ωB97M-V/SMD//B3LYP-D4 with 12 explicit outer waters and a learned potential's vibrations predicts that the aqueous conversion of [LaF2(OH)(H2O)4] (capped octahedral, singlet) to [LaF2(OH)(H2O)5] (square antiprismatic, singlet) (balanced by liquid water) (remark: not checked against measurements; unsure by about 10 kJ/mol) has a standard Gibbs energy change at 25 °C of 28.0 kJ/mol.